Simulation summary

## MgCrO4 in C2/m
NEVPT2 results
position of the ³T_2(³F) band of Ni²⁺: 1.07 eV
Ni²⁺ ³A_2 → ³T_1(F) transition energy: 1.81 eV
E(³T_1(P)) of Ni²⁺: 3.42 eV